First-principles data

At the ωB97M(2) with measured sublimation enthalpies level, the reaction Ni(Me-amd)2(g) → Ni(s) + CH3NC(CH3)NCH2(g) + CH3CHNCH3(g) + HCN(g) + H2(g) (Me-amd: N,N'-dimethylacetamidinate) (remark: the same calculation in ωB97M-V missed its lab check) shows a ΔH_rxn(298 K) of 2.48 eV.
According to ωB97M(2) with measured sublimation enthalpies and rev-vdW-DF2's formation energy of the solid, the reaction NiCp2(g) + 3 Al(N(CH3)2)3(g) → NiAl3(s) + 9 CH3NCH2(g) + 5 C2H2(g) + 9/2 H2(g) (remark: the same calculation in ωB97M-V missed its lab check) has a ΔH_rxn(298 K) of 20.51 eV.
According to ωB97M(2) with measured sublimation enthalpies, the reaction Rh(C2H4)2Cp(g) + 49/6 O3(g) → Rh(s) + 9 CO2(g) + 13/2 H2O(g) (remark: the same calculation in ωB97M-V missed its lab check) has a ΔH_rxn(298 K) of -69.24 eV.
According to CCSD(T) with measured sublimation enthalpies and rev-vdW-DF2's formation energy of the solid, the reaction WCl6(g) + 5 SiH4(g) → WSi2(s) + 3 SiCl2(g) + 10 H2(g) has a ΔH_rxn(298 K) of -1.79 eV.